Within r2SCAN, tetragonal EuSrO2(110) surface (P4/mmm) (10.3 Å slab) (remark: doubtful) is found to have a work function of 2.20 eV.
Within PBEsol, the (100) surface of WMoN2 (Imm2) (8.6 Å film) is found to have a density of electronic states g(E) within roughly 0.2 eV on either side of the Fermi level of 0.593 states/eV per atom.
orthorhombic Al3AsPSb (C222_1) was studied in r2SCAN, where its enthalpy of formation equals -0.50 eV per atom.
rhombohedral PdNi (R-3m) was studied in PW91, where its magnetic moment equals 0.52 Bohr magnetons per atom.